{"formula": "KBr2F11", "sg": "I4/mcm", "xc": "r2SCAN", "cell volume per atom [A^3/atom]": 17.6}
{"formula": "barium cobalt niobium oxide (BaCoNbO5)", "sg": "C2/c", "xc": "r2SCAN+U", "cell volume per atom [A^3/atom]": 14.4}
{"formula": "Ca3N2", "sg": "P-3m1", "xc": "r2SCAN", "cell volume per atom [A^3/atom]": 17.1}
{"formula": "Mn6FePt intermetallic", "sg": "P4/mmm", "xc": "r2SCAN", "cell volume per atom [A^3/atom]": 14.0}
{"formula": "YIrPtGe2", "sg": "P4/nmm", "xc": "r2SCAN", "cell volume per atom [A^3/atom]": 18.0}
{"formula": "Ti5WIr4 intermetallic", "sg": "P4/mmm", "xc": "r2SCAN", "cell volume per atom [A^3/atom]": 15.1}
{"formula": "Na2PbP4O12", "sg": "P4/nbm", "xc": "r2SCAN", "cell volume per atom [A^3/atom]": 12.9}
{"formula": "vanadium iridium silicide (V12IrSi3)", "sg": "Pmmm", "xc": "r2SCAN", "cell volume per atom [A^3/atom]": 12.9}
{"formula": "barium chromium tin oxide (Ba2CrSnO6)", "sg": "I4/mmm", "xc": "r2SCAN+U", "cell volume per atom [A^3/atom]": 13.1}
{"formula": "Ti4Ta2Mo", "sg": "P-1", "xc": "r2SCAN", "cell volume per atom [A^3/atom]": 17.1}
{"formula": "CaLaCuIn intermetallic", "sg": "F-43m", "xc": "r2SCAN", "cell volume per atom [A^3/atom]": 26.9}
{"formula": "zirconium iridium phosphide (ZrIrP)", "sg": "Pnma", "xc": "r2SCAN", "cell volume per atom [A^3/atom]": 15.4}
{"formula": "Gd3BiO4Cl4", "sg": "Amm2", "xc": "r2SCAN", "cell volume per atom [A^3/atom]": 17.9}
{"formula": "radium cobalt rhenium oxide (Ra2CoReO6)", "sg": "Fm-3m", "xc": "r2SCAN+U", "cell volume per atom [A^3/atom]": 13.9}
{"formula": "Mg3Au2Pb intermetallic", "sg": "P4/mmm", "xc": "r2SCAN", "cell volume per atom [A^3/atom]": 20.2}
{"formula": "TiTeSe4", "sg": "Imma", "xc": "r2SCAN+rVV10", "cell volume per atom [A^3/atom]": 25.8}
{"formula": "barium osmium oxide (Ba11Os4O24)", "sg": "I4_1/a", "xc": "r2SCAN", "cell volume per atom [A^3/atom]": 16.1}
{"formula": "Ag4Au3Ga2 intermetallic", "sg": "C2/m", "xc": "r2SCAN", "cell volume per atom [A^3/atom]": 17.0}
{"formula": "C13H10N2O3", "sg": "P-1", "xc": "r2SCAN+rVV10", "cell volume per atom [A^3/atom]": 9.2}
{"formula": "gold arsenide (AuAs2)", "sg": "Pa-3", "xc": "r2SCAN", "cell volume per atom [A^3/atom]": 20.4}
{"formula": "Y3Rh2Sn3 intermetallic", "sg": "P-62m", "xc": "r2SCAN", "cell volume per atom [A^3/atom]": 22.8}
{"formula": "potassium uranium zirconium selenide (K2UZr2Se6)", "sg": "C2/m", "xc": "r2SCAN+rVV10", "cell volume per atom [A^3/atom]": 28.7}
{"formula": "dinickel germanide (Ni2Ge)", "sg": "P4/nmm", "xc": "r2SCAN", "cell volume per atom [A^3/atom]": 12.1}
{"formula": "strontium palladium gallium antimonide (Sr2Pd4Ga3Sb)", "sg": "P-4m2", "xc": "r2SCAN", "cell volume per atom [A^3/atom]": 20.8}